Task: estimate the DFT (LDA) result for AmCl3 (space group P63/m).
Answer: maximum site-projected spin moment 5.837 Bohr magnetons

Q: What does hybrid DFT (HSE06) give for the (11-20) surface of SrIrCuZn (space group R3m) (10.7 Å film)?
A: The work function is 3.34 eV.

Q: What does DFT (r2SCAN) give for the (100) surface of Sc3Pd7 (space group C2/m) (7.0 Å film)?
A: The work function is 3.64 eV.

Task: estimate the rev-vdW-DF2 result for Ir substituting for Pt in fluorite-type PtSn2 (space group Fm-3m) (1 in 8) (remark: doubtful).
Answer: density of states within about 0.4 eV of the Fermi energy 0.331 states/eV per atom

Task: estimate the r2SCAN+D3(BJ) result for the (100) surface of Y2ScInN4 (space group Pmm2) (11.9 Å film).
Answer: surface energy per unit area 1.29 J/m2

Task: estimate the DFT (PBEsol) result for a neutral missing Zn atom (site 5 of 6) in MgZn6O7 (space group R3m) (42 atoms per supercell, pure elements as reference).
Answer: defect formation enthalpy ΔHf 5.54 eV

Q: What does DFT (r2SCAN) give for a Hf-on-Ca substitution in CaCuPtGe2 (space group I-4m2) (1/5 substitution)?
A: The substitution energy is 1.33 eV.

Q: What does vdW-DF2 give for a Fe-on-Nb substitution in fergusonite LaNbO4 (space group C2/c) (1/4 substitution) (remark: doubtful: it includes the strain energy of another functional's geometry)?
A: The substitution energy is 7.08 eV.

Q: What does r2SCAN+D4 give for an As-on-Se substitution (site 7 of 7) in Mg3Zn4Se7 (space group R3m) (1/21 substitution)?
A: The substitution energy is 3.10 eV.

Task: estimate the DFT (r2SCAN) result for a (110)-oriented Sr4Mg3Al surface (space group P4/mmm) (thickness t = 14.3 Å).
Answer: density of states within about 0.2 eV of the Fermi energy 0.826 states/eV per atom

Task: estimate the DFT (PBEsol) result for a Ti-on-Fe substitution in L12-ordered Fe3Pt (1/24 substitution) (remark: doubtful).
Answer: density of states within about 0.4 eV of the Fermi energy 1.222 states/eV per atom, spin polarisation in the vicinity of the Fermi level -25.26 %, total magnetic moment per cell 59.38 Bohr magnetons and maximum site-projected spin moment 2.617 Bohr magnetons

Q: What does HSE12 give for LiSrSb (space group P4/nmm)?
A: The calculated electronic band gap is 1.45 eV.